Computed values

compound, space group, theory, resistivity ρ at 300 K [μΩ·cm]
Ba2YS3, P-3m1, r2SCAN, 35